1. the reaction CH3CH(CH3)OH* → CH3C(CH3)OH* + H* on Ru(0001) precovered with 9.8 CO per nm², 1.02 nm² cell: harmonic transition-state theory on RPBE//rev-vdW-DF2 (remark: the barrier may be too high, as the path starts above the reactants' lowest state; the barrier may be too low, as DFT didn't follow the whole path; may be too fast, as any rise to the separated fragments isn't counted; the reactant is unbound in this method, so this means little) log10 of the forward rate constant in s⁻¹ at 200 °C 0.1, log10 of the forward rate constant in s⁻¹ at 300 °C 2.3, log10 of the forward rate constant in s⁻¹ at 400 °C 3.8
2. SiO2/Si0.5Ge0.5(001) strained to Si, Si dangling bond (backed by two Si and one Ge, a centre of the Pb family) near the interface, 0.9 Å into the Si0.5Ge0.5 from interface 1, total charge 0, reaction: Si-F + H2O → Si-OH + HF: r2SCAN+rVV10 + transition-state theory with a kT/h prefactor (remark: one path at one site in one model; the reactants have a lower arrangement; not checked against measurements) log₁₀ of the forward reaction rate (s⁻¹) including zero-point energy at 125 °C 2.8, log₁₀ of the forward reaction rate (s⁻¹) including zero-point energy at 400 °C 7.2
3. amorphous Ga-Zn oxide (Ga:Zn = 1:5), Zn atom (bonded to 4 O; 2.95 Å from the defect) at interstitial H (charge -1; as H on metal; nearest metals Zn at 1.6 Å, Zn at 1.7 Å, Zn at 2.5 Å, Zn at 3.0 Å and Ga at 3.0 Å): LAK on r2SCAN geometries (remark: such values missed their lab check; a learned potential made the glass; usually not the lowest form at this charge; includes a lasting rearrangement of the glass) ⁶⁷Zn quadrupolar coupling constant C_Q -30.2 MHz
4. α-cristobalite SiO2 cut along the (101) plane and hydroxylated to 4.9 Q³ Si–OH groups per nm², etch step (*NH)2(*O)SiF + HF(g) + HF(g) → (*NH)2SiF2 + *OH + HF(g) (HF breaking the Si-O back bond, with a second HF as the proton's relay; NH in place of two of the site's O neighbours), 1.63 nm² slab model: HSE06-D3(BJ)//r2SCAN+rVV10 (remark: r2SCAN+rVV10 missed its lab check on barriers; a higher saddle may lie on the way; the saddle covers only a later part of the step) intrinsic activation barrier (referenced to the adsorbed reactants) 2.09 eV, transition state energy ETS referenced to the free reactants 0.78 eV
5. gas-phase dissociation Hf(vinyl)4 → Hf(vinyl)3 + C2H3: CCSD(T)//ωB97X-D3(BJ) (remark: not checked against measurements) energy required to break the bond at T = 0 K 3.71 eV
6. H-covered Ge(110), reaction GeH3SiH3(g) + H* → GeH3* + SiH4(g) (exchange with a surface group; the molecule's Ge atom gives one of its own H atoms to the leaving group, and takes the surface's) at a surface Ge atom, lateral cell area of 1.36 nm²: transition-state theory on RPBE//r2SCAN+rVV10 (remark: not checked against measurements) log10 of the reaction rate per free site in s⁻¹ from the gas at 1 Torr and 300 °C -11.6, log10 of the reaction rate per free site in s⁻¹ from the gas at 1 Torr and 400 °C -9.4, log10 of the reaction rate per free site in s⁻¹ from the gas at 1 Torr and 500 °C -7.8
7. surface reaction SiClN(C(CH3)(NCH3))(CH3)(ads) → Me-amd(ads) + SiCl(ads) on CoSi2(110) (Co/Si termination), Me-amd: N,N'-dimethylacetamidinate: RPBE//rev-vdW-DF2 activation barrier relative to the adsorbed reactant 0.24 eV
8. luzonite Ga0.75Al0.25As in P-43m, no. 215, B in an interstitial position, chemically ordered alloy, growth conditions giving the lowest formation energy, Δμ(B) = -0.09 eV with respect to elemental B: r2SCAN with HSE06 band edges (remark: a lower state may be missing; not checked against measurements) defect formation energy of the +3 charge state for EF at the valence band edge 3.63 eV, defect formation energy of the +2 charge state for EF at the valence band edge 3.85 eV, defect formation energy of the +1 charge state for EF at the valence band edge 3.23 eV, defect formation energy of the 0 charge state for EF at the valence band edge 4.33 eV, defect formation energy of the -1 charge state for EF at the valence band edge 5.50 eV, defect formation energy of the -2 charge state for EF at the valence band edge 7.50 eV
9. N diffusion along the coincidence interface of Ru(0001) with N-terminated TiN(111), matched at 16:13 surface cells, rotated by 13.9°, TiN strained by 0.3% and 0.3%: r2SCAN (remark: this method missed its lab check; an idealized interface; some host atoms leave their sites in the lowest form) ΔE(N_i) relative to the most stable N state there 0.00 eV
10. amorphous In-Zn oxide (In:Zn = 1:3), Zn atom (bonded to 4 O at 1.89 to 2.09 Å), defect-free, quenched sample 7: LAK on r2SCAN geometries (remark: such values missed their lab check; a learned potential made the glass) ⁶⁷Zn quadrupolar coupling constant C_Q 25.3 MHz
11. amorphous InGaZnO4 of low density (4.75 g/cm³), Ga atom (bonded to 4 O; 3.42 Å from the defect) at an O vacancy (charge +2; the missing O was bonded to 1 In and 3 Zn; nearest metals Zn at 2.0 Å, Zn at 2.5 Å, In at 2.5 Å, Zn at 2.9 Å and Zn at 3.2 Å): r2SCAN (remark: such values missed their lab check; a learned potential made the glass; the sign means little, as η is near 1) nuclear quadrupole coupling constant C_Q of ⁷¹Ga -18.7 MHz, asymmetry ηQ of the quadrupole coupling tensor 0.96
12. HfSi2 in Cmcm, no. 63, free-standing (110) nanofilm (thickness 1.89 nm), 32 atomic layers, symmetric Si termination, as-cut d12 = 0.38 Å to the subsurface Si layer: RPBE on rescaled r2SCAN geometries (remark: not checked against measurements) energy per atom relative to the bulk crystal at 0 K (excess atoms referenced to diamond-structure Si) 0.150 eV per atom, nominal-area surface energy γ (0 K, excess atoms at the chemical potential of bulk Si in the diamond structure) 1.38 J/m^2
13. ordered Hf0.5Zr0.5O2 in Pc, no. 7, defect pair of a C dopant on an O site and a Ti dopant on a Hf site, polar orthorhombic phase, Hf and Zr in alternate (001) planes, charge -1, spin 1/2, on the O site with 2 Hf and 1 Zr at a mean 2.11 Å, about C1 symmetry, nucleus: Ti with 1 C at 1.90 Å and 6 O at 2.06 to 2.42 Å, part of the defect, 1.9 Å from the atom with the most spin: DD-PBE0 on HSE06 geometries (remark: transition-metal guests' couplings missed their lab check; this charge is never the stable one; much of the isotropic part may be the PAW potential's error; the orbital term is left out, and may be large) isotropic part of the ⁴⁷Ti hyperfine tensor 2.74 MHz
14. HfSe2-supported ZrSSe layer (S-Zr-Se upward) in AbC BaC registry, stacking listed bottom to top, anions in uppercase, layers strained to a common in-plane lattice constant: rev-vdW-DF2 (remark: not checked against measurements; sensitive to the choice of valence shells) E_tot − E_tot(AbC AcB stacking) -3.80 meV per unit cell, vertical distance between the nearest atomic planes of adjacent layers 3.048 angstrom
15. oxidative addition reaction Ru(dmbd)(CO)2 + HF → RuH(dmbd)F(CO)2 in the gas phase, dmbd: 2,3-dimethylbutadiene: ωB97X-D3(BJ) Hirshfeld atomic charge q(Ru) in the product 0.32 e
16. C in Fd-3m, no. 227, defect pair of B on a lattice site and O on a lattice site, energetically preferred configuration in each charge state: DD-r2SCAN (remark: the spin is unsure) lowest of the three principal elastic dipole components, charge -1, Fermi level pinned to the VBM (positive = lattice dilation) 1.4 eV, intermediate principal value of the elastic dipole tensor (positive = expansive) for charge state -1, Fermi level at the VBM 23.6 eV, P_max(q = -1, EF = E_VBM), largest eigenvalue of the elastic dipole tensor (positive = expansion) 24.3 eV